Computed values

tetragonal Ag2ZnGa (space group I-4m2, No. 119) by GGA-PBEsol (remark: doubtful) => out-of-plane (c-axis) ρλ product 14.42 10⁻¹⁶ Ω m²
Ni2AgAl3 (space group P4/mmm) by GGA-PBEsol => out-of-plane (c-axis) ρλ product 9.326 10⁻¹⁶ Ω m²
hexagonal NbNiSi (space group P63mc, No. 186) by r²SCAN => out-of-plane (c-axis) ρλ product 9.288 10⁻¹⁶ Ω m²
hexagonal TiPdIn (space group P63/mmc, No. 194), on the lattice of TiPdAl by r²SCAN => out-of-plane (c-axis) ρλ product 4.783 10⁻¹⁶ Ω m²
Ba2SrSc (space group P4mm) by GGA-PBEsol (remark: doubtful: two programs disagree under PBEsol) => out-of-plane (c-axis) ρλ product 27.99 10⁻¹⁶ Ω m²
hexagonal Mg5In (space group P-62m, No. 189) by GGA-PBEsol => out-of-plane (c-axis) ρλ product 9.247 10⁻¹⁶ Ω m²
tetragonal BaCuGaSn2 (space group I4mm, No. 107), on the lattice of BaPtGaSn2 by GGA-PBEsol => out-of-plane (c-axis) ρλ product 27.75 10⁻¹⁶ Ω m²
tetragonal Sc2Ga (space group I4/mmm, No. 139) by r²SCAN (remark: doubtful) => out-of-plane (c-axis) ρλ product 25.15 10⁻¹⁶ Ω m²
tetragonal Au3ZnAl2 (space group P4/mmm, No. 123), on the lattice of Ni3ZnAl2 by GGA-PBEsol => out-of-plane (c-axis) ρλ product 9.751 10⁻¹⁶ Ω m²
tetragonal NiRh2Ga3 (space group P4/mmm, No. 123) by GGA-PBEsol (remark: doubtful: two programs disagree under PBEsol) => out-of-plane (c-axis) ρλ product 14.40 10⁻¹⁶ Ω m²
tetragonal Hf3Ru2Ni (space group P4/mmm, No. 123), on the lattice of Hf3Ru2Ir by GGA-PBEsol => out-of-plane (c-axis) ρλ product 8.917 10⁻¹⁶ Ω m²
trigonal LaCaCu2Ga2 (space group P-3m1, No. 164) by r²SCAN => out-of-plane (c-axis) ρλ product 17.87 10⁻¹⁶ Ω m²
tetragonal Y3Pd2Cu (space group P4/mmm, No. 123) by r²SCAN => out-of-plane (c-axis) ρλ product 17.29 10⁻¹⁶ Ω m²
tetragonal In2Si (space group I4/mcm, No. 140), on the lattice of In2Al by GGA-PBEsol => out-of-plane (c-axis) ρλ product 6.843 10⁻¹⁶ Ω m²
tetragonal Y3Mg2Al (space group P4/mmm, No. 123), on the lattice of Y3Ag2Al by r²SCAN => out-of-plane (c-axis) ρλ product 19.36 10⁻¹⁶ Ω m²
CaLi2As2 (space group P-3m1), on the lattice of CaCu2As2 by r²SCAN => out-of-plane (c-axis) ρλ product 29.53 10⁻¹⁶ Ω m²
cubic Sr3InO (space group Pm-3m, No. 221), +1% biaxial strain in the (001) plane by r²SCAN => out-of-plane (c-axis) ρλ product 18.76 10⁻¹⁶ Ω m², energy difference ΔE with respect to the unstrained lattice 0.187 meV per atom, average of the two in-plane principal stresses (tension taken as positive) 0.214 GPa
tetragonal Zr2Si (space group I4/mcm, No. 140) by r²SCAN => out-of-plane (c-axis) ρλ product 11.99 10⁻¹⁶ Ω m²
Hf2WC3 (space group P-3m1) by r²SCAN => out-of-plane (c-axis) ρλ product 23.07 10⁻¹⁶ Ω m²
tetragonal Hf3Ag (space group P4/mmm, No. 123) by r²SCAN => out-of-plane (c-axis) ρλ product 25.22 10⁻¹⁶ Ω m²
hexagonal TaVB4 (space group P6/mmm, No. 191), 1 + 1 superlattice by r²SCAN => out-of-plane (c-axis) ρλ product 7.889 10⁻¹⁶ Ω m²
HfAs (space group R3m) by r²SCAN => out-of-plane (c-axis) ρλ product 89.62 10⁻¹⁶ Ω m²
tetragonal SrAg4 (space group I4/mmm, No. 139) by GGA-PBEsol => out-of-plane (c-axis) ρλ product 15.15 10⁻¹⁶ Ω m²
trigonal LaScPd2Ga2 (space group P-3m1, No. 164) by r²SCAN => out-of-plane (c-axis) ρλ product 12.66 10⁻¹⁶ Ω m²